{"formula": "NiS", "sg": "P-3m1", "xc": "PBE", "lattice constant a [Å]": 3.449, "lattice constant c [Å]": 5.193}
{"formula": "TaNbAsP", "sg": "Cm", "xc": "PBEsol", "lattice constant a [Å]": 11.94, "lattice constant b [Å]": 3.363, "lattice constant c [Å]": 10.16}